DFT results

[r2SCAN+rVV10] amorphous (Al2O3)0.562(TiO2)0.297(MgO)0.141 (remark: a learned potential made the glass): average Born effective charge of Al = 2.88 e, average Born effective charge of Mg = 2.11 e, average Born effective charge of O = -1.97 e, average Born effective charge of Ti = 4.21 e
[r2SCAN+rVV10] amorphous Ge16Se57S27 (remark: a learned potential made the glass): average Born effective charge of Ge = 2.44 e, average Born effective charge of S = -0.87 e, average Born effective charge of Se = -0.28 e
[r2SCAN+rVV10] amorphous Si0.62Mg0.17Y0.11B0.1O1.255N0.314 (remark: a learned potential made the glass): average Born effective charge of B = 2.02 e, average Born effective charge of Mg = 2.10 e, average Born effective charge of N = -2.08 e, average Born effective charge of O = -1.80 e, average Born effective charge of Si = 3.16 e, average Born effective charge of Y = 3.61 e
[r2SCAN+rVV10] amorphous (La2O3)0.802(Ta2O5)0.085(HfO2)0.113 (remark: a learned potential made the glass): average Born effective charge of Hf = 4.82 e, average Born effective charge of La = 4.07 e, average Born effective charge of O = -2.62 e, average Born effective charge of Ta = 5.53 e